First-principles data

compound & symmetry & case & theory & remark & result \\
\hline
alpha-alumina & - & complex of Al-site Hf and Al-site Hf (HfAl–HfAl), charge 0, spin 1, about Ci symmetry, nucleus: Al with 6 O at 1.84 to 2.01 Å, 3.57 Å from the atom with the most spin, mean of 2 alike & PBEsol on HSE06 geometries & the ground state is unsure & quadrupole coupling eQVzz/h of ²⁷Al -4.67 MHz; net spin on the atom (in its Voronoi cell) 0.004 electrons \\
aluminum nitride & - & complex of Al-site Ti and Al-site Zn (TiAl–ZnAl), charge +1, spin 1/2, about Cs symmetry, nucleus: Al with 4 N at 1.87 to 1.91 Å, 1.91 Å from the atom with the most spin & r²SCAN on HSE06 geometries & - & quadrupole coupling eQVzz/h of ²⁷Al 4.25 MHz; net spin on the atom (in its Voronoi cell) -0.001 electrons \\
HZO & Pc, monoclinic & complex of Hf-site Al and Hf-site Ta (AlHf–TaHf), polar orthorhombic phase, Hf and Zr in alternate (001) planes, charge -1, spin 1/2, about C1 symmetry, nucleus: Al with 6 O at 1.89 to 2.12 Å, part of the defect, 3.75 Å from the atom with the most spin & DD-PBE0 on HSE06 geometries & - & quadrupole coupling eQVzz/h of ²⁷Al 2.57 MHz; net spin on the atom (in its Voronoi cell) 0.000 electrons \\
cubic yttrium oxide & Ia$\bar{3}$, cubic & complex of Y-site Al and Y-site Si (AlY–SiY), charge 0, spin 1/2, on the Y site with 6 O at a mean 2.28 Å and the Y site with 6 O at a mean 2.28 Å, about C1 symmetry, nucleus: Al with 5 O at 1.84 to 2.08 Å, part of the defect, 5.55 Å from the atom with the most spin & HSE06 & this charge is never the stable one; the sign means little, as η is near 1 & quadrupole coupling eQVzz/h of ²⁷Al -8.94 MHz; field-gradient asymmetry η 0.91 \\
germanium & - & complex of substitutional Al and substitutional S (AlGe–SGe), at the measured lattice, charge 0, spin 1/2, about C3v symmetry, nucleus: Al with 1 S at 2.41 Å and 3 Ge at 2.46 Å, part of the defect, 3.95 Å from the atom with the most spin & PBEsol on HSE06 geometries & the cell is far too small for this state; sensitive to the k-mesh & quadrupole coupling eQVzz/h of ²⁷Al 11.9 MHz; net spin on the atom (in its Voronoi cell) 0.013 electrons \\
alpha-quartz SiO2 & P3221 & Al on Si's site next to interstitial K, charge +1, spin 1/2, about C1 symmetry, nucleus: Al with 4 O at 1.68 to 1.79 Å, part of the defect, 1.79 Å from the atom with the most spin & DD-PBE0 on HSE06 geometries & HSE06, which gave the structure, may spread the hole too far & quadrupole coupling eQVzz/h of ²⁷Al 14.5 MHz; net spin on the atom (in its Voronoi cell) -0.015 electrons \\
carbon & Fd$\bar{3}$m, cubic & complex of substitutional Al and substitutional S (AlC–SC), charge 0, spin 1/2, about Cs symmetry, nucleus: Al with 6 C at 1.74 to 2.33 Å and 1 S at 2.01 Å, part of the defect, 2.01 Å from the atom with the most spin & DD-PBE0 on HSE06 geometries & - & quadrupole coupling eQVzz/h of ²⁷Al 29.6 MHz; net spin on the atom (in its Voronoi cell) 0.004 electrons \\